{"formula": "NiPd₆Se₄", "sg": "P2₁2₁2", "xc": "DFT-PBEsol", "logarithmic average phonon frequency ω_log [meV]": 10.6, "clean-limit London penetration depth [nm]": 110, "ξ_0 (clean limit) [nm]": 1368, "twice the first moment of the Eliashberg function α²F(ω) [meV²]": 81}